DFT results

crystal	space group	system	method	remark	result
the reaction IrF6* → IrF5* + F* on Ir(111) precovered with 11.6 Al per nm²	-	1.03 nm² cell	RPBE//rev-vdW-DF2	the surface itself rearranges; an adsorbed state may be short-lived; it may split as it lands; the search may have missed a lower arrangement of the layer; no saddle was found on the path; further bonds break past the saddle	energy of the proposed path's top above the adsorbed reactant 0.00 eV
2H-tungsten(IV) selenide	P6_3/mmc	Sb-on-W substitution (Sb_W)	DFT-HSE06	-	distance from the Sb atom to its nearest neighbour, Se (charge 0) 2.60 Å; displacement of the Sb atom from the lattice site (charge 0) 0.30 Å; distance from the Sb atom to its nearest neighbour, Se (charge -1) 2.61 Å; displacement of the Sb atom from the lattice site (charge -1) 0.29 Å; distance from the Sb atom to its nearest neighbour, Se (charge -2) 2.65 Å; displacement of the Sb atom from the lattice site (charge -2) 0.17 Å
gas-phase reaction BMe2(CH2tBu) → BMe2 + CH2tBu	-	-	CCSD(T)//PBE0-D3(BJ)	not checked against measurements	bond dissociation enthalpy at 298 K 414.3 kJ/mol
polar o-ZrO2 with 6.25% of the cations replaced by Sc and 1.56% of the O sites left vacant as compensation	-	(001)-oriented film at -3% biaxial strain, single Zr30Sc2O63 special quasirandom structure	r²SCAN+rVV10	not checked against measurements	computed band gap (counting any defect levels) 3.75 eV
gas-phase dissociative electron attachment e⁻ + GeH3(iPr) → GeH2(iPr)⁻ + H	-	-	ωB97M-V//ωB97X-D3(BJ)	not checked against measurements	thermochemical threshold energy at 0 K 2.04 eV
beta-Ga2O3	C2/m	Nb on Ga's site, in its lowest form at each charge	DFT-r2SCAN	the supercell may bias an open shell's anisotropy; not checked against measurements	lowest principal value of the elastic dipole (positive if it expands the crystal) (charge +1, Fermi level at the valence band top) 5.3 eV; middle principal value of the elastic dipole (positive if it expands the crystal) (charge +1, Fermi level at the valence band top) 6.8 eV; highest principal value of the elastic dipole (positive if it expands the crystal) (charge +1, Fermi level at the valence band top) 10.3 eV
O_i in low-density a-InGaZnO4 (ρ = 4.75 g/cm³)	-	site forming a peroxide in charge state 0, one O bonded to two Ga (1.90 and 1.95 Å), the other to Zn (2.07 Å) and In (2.33 Å)	HISS	a learned potential made the glass; not checked against measurements, and a related check on crystals missed; a single hole may be bound too weakly; one site in one model	transition level below conduction band (0/-1) 1.33 eV; transition level below conduction band (-1/-2) 1.55 eV; transition level above valence band (0/-1) 2.29 eV; transition level above valence band (-1/-2) 2.06 eV
the reaction TaF* + H* → Ta* + HF* on N-terminated ε-TaN(10-11)	-	-	harmonic transition-state theory on RPBE//rev-vdW-DF2	freeing the products takes more than this barrier; a reactant or product has no intact minimum	log10 of the forward rate constant in s⁻¹ (200 °C, per site at unit coverages) -23.5; log10 of the forward rate constant in s⁻¹ (300 °C, per site at unit coverages) -17.0; log10 of the forward rate constant in s⁻¹ (400 °C, per site at unit coverages) -12.4
the first transition state in the aqueous cleavage of the Hf-O bond of Hf(OH)2F-OHf(OH)3 (a cluster model of HfO2) by H3PO4	-	3 further explicit waters, etchant at 1 mol/L, a path on which the metal first binds the new group; at this point: Hf-O forms	ωB97M-V/SMD//B3LYP-D4	-	Hf-O Wiberg bond order (bond to the leaving group) 0.45; intrinsic atomic orbital charge on the central Hf 1.79 e; intrinsic atomic orbital charge on the leaving O -0.82 e; Hf-O Wiberg bond order (forming bond) 0.12
gas-phase reaction Ru(C2H5)Cp(CO)2 + SiH(OSiH3)3 → Ru(Si(OSiH3)3)Cp(CO)2 + C2H6	-	second reactant: a molecular model of a hydride; surface modeled: silica	transition-state theory with Eckart tunneling on r²SCAN-D4//ωB97X-D3(BJ)	not checked against measurements; part of the path wasn't followed, so the barrier may be higher; a far lower saddle may exist	log10 of the rate constant in cm³ molecule⁻¹ s⁻¹ (100 °C, high-pressure limit) -30.1; log10 of the rate constant in cm³ molecule⁻¹ s⁻¹ (200 °C, high-pressure limit) -27.1; log10 of the rate constant in cm³ molecule⁻¹ s⁻¹ (300 °C, high-pressure limit) -25.1; log10 of the rate constant in cm³ molecule⁻¹ s⁻¹ (400 °C, high-pressure limit) -23.6
second transition state in the aqueous cleavage of the Si-Si bond of Si(SiH3)(OH)2-SiH3 (a cluster model of silicon) by HF with HCl	-	3 further explicit waters, etchant at 1 mol/L, its parts already together, associative path; at this point: Si-Si breaks and 2 H transfers	B3LYP-D4/C-PCM	-	Si-Si distance (bond to the leaving group) 3.544 Å; magnitude of the imaginary frequency 51 cm-1
OH/H-terminated Si(100)-(2×1) (one of each per dimer, all OH on the same side of the dimer row)	-	band of the bend of OH bonded to Si (one mode per cell) at the reacting site after the step O-H* + MoO2Cl2 → O-MoO2Cl* + HCl, lateral cell size 1.2 nm²	r²SCAN+rVV10	the product may have lower forms	harmonic wavenumber 881 cm-1
gaseous AlCl2⁻	-	singlet, anion of: aluminium dichloride	ωB97X-D3(BJ)	-	Al-Cl distance (center to ligand) 2.270 Å; Cl-Al-Cl angle 98 degrees
orthorhombic Ba3Pb5	Cmcm	at the r2SCAN equilibrium geometry, lattice constants ordered b < a < c	DFT-PBEsol	-	ballistic conductance per area (across the (111) plane) 0.195 ×10¹⁵ S/m²
Pd(acac)2 on an unpassivated Cu(111) surface	-	associative (non-dissociative) adsorption at 0.67 nm⁻²	vdW-DF2	the same calculation in r2SCAN+rVV10 missed its lab check	adsorption energy (negative if bound) -1.13 eV
Rb–Ta pair (neutral atoms, isolated)	-	lowest electronic state found, head-on collision, vs. center-of-mass energy	scalar-relativistic ωB97M-V	not checked against measurements	distance of closest approach (at 300 eV) 0.935 Å; distance of closest approach (at 1000 eV) 0.688 Å; distance of closest approach (at 3000 eV) 0.508 Å